Simulation summary

harmonic transition-state theory on RPBE//rev-vdW-DF2 predicts that the reaction Rh(acac)(cod)* → Rh(cyclo[CH2CH2CHCHCH2CHCHCH])(acac)* + H* on Rh(211) (acac: acetylacetonate, cod: 1,5-cyclooctadiene) (remark: an adsorbate's ring lies on the surface, and has nearly left its metal) has a log₁₀(k_−1/s⁻¹), reverse step, per site with θ = 1 for each reacting adsorbate, T = 300 °C of 0.5.

harmonic transition-state theory on rev-vdW-DF2 predicts that the reaction SiH4* + Cl* → SiH3* + HCl* on Ru(0001) precovered with 5.9 Cl per nm² (1.02 nm² cell) (remark: this method missed its lab check on clean surfaces' barriers; may be too fast, as any rise to the separated fragments isn't counted) has a log₁₀(k_−1/s⁻¹), reverse step, per site with θ = 1 for each reacting adsorbate, T = 300 °C of 4.1.

harmonic transition-state theory on rev-vdW-DF2 gives surface AlH(CH₃)₂ splitting into AlH(CH₃) and CH₃, all adsorbed, on Al/Ni-terminated NiAl(110) precovered with 2.4 acac per nm² (1.64 nm² cell, acac: acetylacetonate) (remark: this method missed its lab check on clean surfaces' barriers) a log₁₀(k_−1/s⁻¹), reverse step, per site with θ = 1 for each reacting adsorbate, T = 300 °C of 5.4 and a log10 of the unblocked reaction probability per gas-surface encounter at 300 °C (no blocking by the layer) of 0.0.

harmonic transition-state theory on rev-vdW-DF2 predicts that the reaction IrO(Cp)* → Ir(Cp)* + O* on Ir(100) (remark: this method missed its lab check on barriers) has a log₁₀(k_−1/s⁻¹), reverse step, per site with θ = 1 for each reacting adsorbate, T = 300 °C of 4.4.